formula & case & theory & calculated direct gap E$_{g}$,dir [eV] \\
\hline
In3Al2GaSe4Te2 & sheet & PBE0@PBE & 2.991 \\